HSE06-D3(BJ)//r²SCAN+rVV10 run on amorphous SiO2 with 4.1×10¹⁴ OH/cm², reaction Mo(C6H6)2 → Mo(C6H6)* + C6H6, 1.45 nm² cell (remark: r2SCAN+rVV10 missed its lab check on barriers; a lower path may exist; one patch of a glass that a learned potential made; the products lie above the transition state; the slab has a lower form) finished: activation barrier relative to the adsorbed state = 1.80 eV
RPBE//r²SCAN+rVV10 run on amorphous HfO2 with 6.7 OH per nm², reaction O-H* + O-Hf(NMe2)3* → (O)2Hf(NMe2)2* + HNMe2 (later ligand exchange; following O-H* + Hf(NMe2)4 → O-Hf(NMe2)3* + HNMe2; the grafted Hf is bonded to one O and one OH of the surface), 1.19 nm² cell (remark: r2SCAN+rVV10 missed its lab check on barriers; one patch of a glass that a learned potential made) finished: ΔE‡ = 0.04 eV, reverse reaction barrier relative to the adsorbed product state = 0.34 eV, overall energy barrier including desorption (largest rise from any state to a later one) = 0.04 eV
r²SCAN+rVV10 run on surface-fluorinated α-Al2O3(0001), 15.3 F nm⁻², ligand transfer F* + CCl4 → Cl* + CFCl3, which hands Cl to a top Al atom (originally bonded to 3 O and 3 F), 1.37 nm² cell (remark: this method missed its lab check on barriers; a lower path may exist; a surface atom is also pulled from its site) finished: E_a from the adsorbed state = 2.79 eV, energy of the transition state relative to the isolated reactants = 2.49 eV
ωB97M-V//r²SCAN+rVV10 run on Si(111) covered by 1 ML H (one per top Si atom), etch step (*Si)2SiF2 + HF(g) + H2O(g) → (*Si)SiF3 + *SiH + H2O(g) (HF breaking the Si-Si back bond, with H2O as the proton's relay; once the site has reacted with 1 HF), 1.15 nm² cell (remark: r2SCAN+rVV10 missed its lab check on barriers; a lower path may exist) finished: E_a from the adsorbed state = 1.61 eV, energy of the transition state relative to the isolated reactants = 0.91 eV, activation energy of the reverse reaction, measured from the adsorbed products = 2.44 eV
RPBE//r²SCAN+rVV10 run on H-covered diamond(001)-2×1, reaction CH3(g) + H* → CH4(g) (abstraction by a radical) at a surface C atom, 1.01 nm² cell (remark: r2SCAN+rVV10 missed its lab check on barriers) finished: E_a from the adsorbed state = 0.49 eV, apparent activation energy (TS relative to the separated reactants) = 0.54 eV, reverse reaction barrier relative to the adsorbed product state = 0.71 eV, overall energy barrier including desorption (largest rise from any state to a later one) = 0.54 eV
r²SCAN+rVV10 run on pristine TiN(100), reaction Mo(C6H6)2 → C12H11Mo* + H* (by C-H scission, on the surface's metal atoms) at a full inhibitor layer of bis(dimethylamino)dimethylsilane (bound by SiMe2(NMe2)2 → SiC4H12N* + C2H6N*; 1.1 per nm²), less one molecule per cell,, 1.78 nm² cell (remark: not checked against measurements; its electronic state is in doubt) finished: activation barrier relative to the adsorbed state = 1.61 eV
HSE06-D3(BJ)//r²SCAN+rVV10 with a ωB97M-V cluster correction run on 4H-SiC(0001):H (1 H per top Si), etch step (*C)3SiH + HF(g) + H2O(g) → (*C)3SiF + H2(g) + H2O(g) (HF replacing H, with H2O as the proton's relay), 0.98 nm² cell (remark: r2SCAN+rVV10 missed its lab check on barriers; on the hexagonally stacked one of this polytype's two terraces) finished: E_a (from the adsorbed state) = 1.55 eV, E(TS) − E(separated reactants) = 0.95 eV, activation energy of the reverse reaction starting from the adsorbed products = 2.49 eV
rev-vdW-DF2//r²SCAN+rVV10 run on (110)-oriented Si with an otherwise H-saturated surface, reaction SiCl3* + H* → SiCl2* + HCl(g) (elimination from an adsorbed fragment; the group's Cl leaves with the other site's H, and its Si atom bonds to that site) at two bonded surface atoms (Ge-SiCl3 and Ge-H), 1.25 nm² cell (remark: not checked against measurements; the saddle may be that of another motion) finished: reaction barrier = 2.33 eV, reverse barrier height measured from the adsorbed product state = 0.29 eV
optB88-vdW//r²SCAN+rVV10 run on bare (0001) face of cobalt, reaction BuPO3H2 → O2P(OH)Bu* + H* (by O-H scission; BuPO3H2 = butylphosphonic acid), 1.47 nm² cell (remark: r2SCAN+rVV10 missed its lab check on barriers) finished: activation barrier relative to the adsorbed state = 0.34 eV, apparent barrier (transition state vs. separated reactants) = -1.02 eV
r²SCAN+rVV10 run on bare (110) face of molybdenum, reaction Mo(PhEt)2 → Mo(PhEt)* + PhEt* (Mo(PhEt)2 = bis(ethylbenzene)molybdenum) at a full inhibitor layer of butanethiol (bound by BuSH → C4H9S* + ½ H2; 5.9 per nm²), less one molecule per cell,, 1.54 nm² cell (remark: not checked against measurements; from a constrained structure, not a true saddle; the inhibitors move aside, over an unknown barrier) finished: activation barrier relative to the adsorbed state = 8.75 eV
RPBE//r²SCAN+rVV10 run on β-Si3N4(0001) bearing 6.0 NH2 groups and 6.0 NH groups per nm², reaction N-H* + GaEt3 → N-GaEt2* + C2H6 (first ligand exchange), 1.50 nm² cell (remark: r2SCAN+rVV10 missed its lab check on barriers) finished: E_a from the adsorbed state = 1.36 eV, apparent activation energy (TS relative to the separated reactants) = 1.60 eV, reverse reaction barrier relative to the adsorbed product state = 1.67 eV, overall energy barrier including desorption (largest rise from any state to a later one) = 1.60 eV
HSE06-D3(BJ)//r²SCAN+rVV10 run on clean strained-Si (001) surface (2×1, −1.5% in-plane strain), reaction As (adatom) + Si (top layer) → As (top layer) + Si (adatom) (an adatom's exchange into the top layer), 2.29 nm² cell (remark: not checked against measurements) finished: ΔE‡ = 1.02 eV, barrier for the reverse reaction = 0.80 eV